slab model of the antipolar orthorhombic Pbca Hf₀.₅Zr₀.₅O₂ (001) surface (free-standing, 6 cation layers), indexed on a 10.0 × 5.2 × 5.1 Å cell, Hf and Zr in alternate planes, bare, doped with 1 La for Hf and 1 interstitial H per 53 Å² cell, dopants in the second cation layer | r2SCAN on r2SCAN+rVV10 geometries (remark: not checked against measurements) | solution energy relative to hexagonal La₂O₃, H₂O and monoclinic HfO₂: -0.742 eV per La | vacuum-level offset of the doped film minus that of the undoped film (dopant-side face relative to the opposite face): -0.04 eV
a free-standing (010) film of 6 cation layers cut from polar orthorhombic (Pca21) ZrO2, polar axis c, 2×1 cell, bare, doped with 1 La for Zr and 1 interstitial H per 54 Å² cell, dopants in the second cation layer | PBEsol on r2SCAN+rVV10 geometries (remark: not checked against measurements) | solution energy relative to hexagonal La₂O₃, H₂O and monoclinic ZrO₂: -1.013 eV per La | vacuum-level offset of the doped film minus that of the undoped film (dopant-side face relative to the opposite face): -0.06 eV
unsupported (110) slab of rutile TiO₂ (space group P42/mnm) containing 6 cation layers, 2×1 cell, bare, doped with 2 La for Ti and 1 O vacancy per 38 Å² cell, dopants in the middle layers | r2SCAN+rVV10 (remark: not checked against measurements) | solution energy (taking up hexagonal La2O3 and giving off rutile TiO2): 0.715 eV per La | absolute value of the change in the vacuum potential jump on dopant incorporation: 0.53 eV